DFT results

AlGaIr$_{2}$Mn$_{2}$Ti$_{2}$ in P$\bar{4}$m2, no. 115
functional: PET-OMat-S (machine-learned potential)
modulus of rigidity (Hill average): 89.29 GPa
Young's modulus E in the Hill approximation: 234.9 GPa
elastic stiffness coefficient c$_{11}$: 341.3 GPa
elastic stiffness coefficient c$_{12}$: 127.1 GPa
elastic stiffness coefficient c$_{13}$: 167.3 GPa
elastic stiffness coefficient c$_{33}$: 303.6 GPa

Hg$_{4}$ZnSe$_{2}$Te$_{3}$ in I$\bar{4}$m2, no. 119, fixed CdHg$_{4}$Se$_{2}$Te$_{3}$ cell
functional: SG4
modulus of rigidity (Hill average): 15.72 GPa
Young's modulus E in the Hill approximation: 41.39 GPa
elastic stiffness coefficient c$_{11}$: 63.42 GPa
elastic stiffness coefficient c$_{12}$: 18.54 GPa
elastic stiffness coefficient c$_{13}$: 31.31 GPa
elastic stiffness coefficient c$_{33}$: 49.09 GPa

Si7Ge2Sn5 in R3m
functional: PET-OMat-S (machine-learned potential)
modulus of rigidity (Hill average): 36.42 GPa
Young's modulus E in the Hill approximation: 89.80 GPa
elastic stiffness coefficient c$_{11}$: 108.8 GPa
elastic stiffness coefficient c$_{12}$: 31.96 GPa
elastic stiffness coefficient c$_{13}$: 25.77 GPa
elastic stiffness coefficient c$_{33}$: 119.6 GPa

GeSc$_{2}$S$_{4}$ in I$\bar{4}$m2, no. 119
functional: PET-OMAD-S (machine-learned potential)
modulus of rigidity (Hill average): 41.01 GPa
Young's modulus E in the Hill approximation: 103.2 GPa
elastic stiffness coefficient c$_{11}$: 169.3 GPa
elastic stiffness coefficient c$_{12}$: 37.49 GPa
elastic stiffness coefficient c$_{13}$: 17.80 GPa
elastic stiffness coefficient c$_{33}$: 158.1 GPa

Gd$_{3}$CaSe$_{4}$ in Cmmm, no. 65
functional: SevenNet-0 (machine-learned potential)
remark: not the ground state
modulus of rigidity (Hill average): 22.07 GPa
Young's modulus E in the Hill approximation: 59.71 GPa
isotropic Poisson ratio (VRH): 0.353
polycrystalline P-wave velocity: 3.772 km/s
S-wave velocity of the polycrystalline material: 1.800 km/s
Debye temperature (elastic): 205.5 K

CrKCs$_{2}$F$_{6}$ in Fm$\bar{3}$m, no. 225
functional: hybrid DFT (HSE06)
modulus of rigidity (Hill average): 18.03 GPa
Young's modulus E in the Hill approximation: 46.27 GPa
elastic stiffness coefficient c$_{11}$: 66.51 GPa
elastic stiffness coefficient c$_{12}$: 20.03 GPa
elastic stiffness coefficient c$_{44}$: 15.21 GPa
highest spin magnetic moment among all atomic sites: 2.589 μB

lead telluride in P6$_{3}$/mmc, no. 194, NiAs-type input structure
functional: DFT-LDA
modulus of rigidity (Hill average): 21.46 GPa
Young's modulus E in the Hill approximation: 55.80 GPa
elastic stiffness coefficient c$_{11}$: 58.35 GPa
elastic stiffness coefficient c$_{12}$: 33.36 GPa
elastic stiffness coefficient c$_{13}$: 40.91 GPa
elastic stiffness coefficient c$_{33}$: 82.11 GPa
measured: PbTe (Fm-3m): shear modulus 21.1 GPa (300 K, ultrasonic pulse-echo), Young's modulus 58 GPa

NiCoNb$_{2}$Si$_{2}$ in R$\bar{3}$m, no. 166
functional: PET-OMat-S (machine-learned potential)
modulus of rigidity (Hill average): 49.63 GPa
Young's modulus E in the Hill approximation: 134.8 GPa
elastic stiffness coefficient c$_{11}$: 219.3 GPa
elastic stiffness coefficient c$_{12}$: 120.9 GPa
elastic stiffness coefficient c$_{13}$: 134.5 GPa
elastic stiffness coefficient c$_{33}$: 210.9 GPa

Ni$_{9}$Mn$_{2}$Sb in P4/mmm, no. 123
functional: SevenNet-0 (machine-learned potential)
modulus of rigidity (Hill average): 51.14 GPa
Young's modulus E in the Hill approximation: 139.4 GPa
elastic stiffness coefficient c$_{11}$: 227.7 GPa
elastic stiffness coefficient c$_{12}$: 147.6 GPa
elastic stiffness coefficient c$_{13}$: 144.3 GPa
elastic stiffness coefficient c$_{33}$: 201.8 GPa

In4ZrTe4 in P-1
functional: PET-OMAD-S+D3(BJ) (machine-learned potential)
modulus of rigidity (Hill average): 11.54 GPa
Young's modulus E in the Hill approximation: 31.25 GPa
isotropic Poisson ratio (VRH): 0.354
polycrystalline P-wave velocity: 2.691 km/s
S-wave velocity of the polycrystalline material: 1.278 km/s
Debye temperature (elastic): 141.5 K

BiSnAu$_{2}$ in Cm, no. 8
functional: PET-MAD-S 1.6 (machine-learned potential)
modulus of rigidity (Hill average): 16.98 GPa
Young's modulus E in the Hill approximation: 47.28 GPa
highest Γ-point phonon frequency of the simulation cell: 157.8 1/cm
relative energy E$_{rel}$ (reference: Pmmn ordering): 5.179 meV atom⁻¹
isotropic Poisson ratio (VRH): 0.393
polycrystalline P-wave velocity: 2.784 km/s

Al4AsSb3 in R3m
functional: SevenNet-l3i5 (machine-learned potential)
modulus of rigidity (Hill average): 18.53 GPa
Young's modulus E in the Hill approximation: 49.65 GPa
elastic stiffness coefficient c$_{11}$: 75.26 GPa
elastic stiffness coefficient c$_{12}$: 37.06 GPa
elastic stiffness coefficient c$_{13}$: 38.12 GPa
elastic stiffness coefficient c$_{33}$: 89.62 GPa

In$_{4}$PSb$_{3}$ in I$\bar{4}$2m, no. 121
functional: PET-OMAD-S (machine-learned potential)
modulus of rigidity (Hill average): 21.01 GPa
Young's modulus E in the Hill approximation: 54.89 GPa
elastic stiffness coefficient c$_{11}$: 65.63 GPa
elastic stiffness coefficient c$_{12}$: 38.11 GPa
elastic stiffness coefficient c$_{13}$: 38.07 GPa
elastic stiffness coefficient c$_{33}$: 64.34 GPa

NiHgF6 in R-3
functional: DFT (PBEsol)
modulus of rigidity (Hill average): 14.16 GPa
Young's modulus E in the Hill approximation: 37.23 GPa
elastic stiffness coefficient c$_{11}$: 49.85 GPa
elastic stiffness coefficient c$_{12}$: 14.57 GPa
elastic stiffness coefficient c$_{13}$: 29.83 GPa

CuAgCl$_{6}$ in P312, no. 149
functional: PET-MAD-S 1.6 (machine-learned potential)
modulus of rigidity (Hill average): 11.29 GPa
Young's modulus E in the Hill approximation: 30.83 GPa
elastic stiffness coefficient c$_{11}$: 51.44 GPa
elastic stiffness coefficient c$_{12}$: 32.46 GPa
elastic stiffness coefficient c$_{13}$: 27.96 GPa
elastic stiffness coefficient c$_{33}$: 66.25 GPa

In$_{5}$Gd$_{3}$O$_{12}$ in Ia$\bar{3}$d, no. 230
functional: PET-OMat-S (machine-learned potential)
modulus of rigidity (Hill average): 50.13 GPa
Young's modulus E in the Hill approximation: 132.2 GPa
elastic stiffness coefficient c$_{11}$: 185.8 GPa
elastic stiffness coefficient c$_{12}$: 89.72 GPa
elastic stiffness coefficient c$_{44}$: 51.58 GPa
isotropic Poisson ratio (VRH): 0.319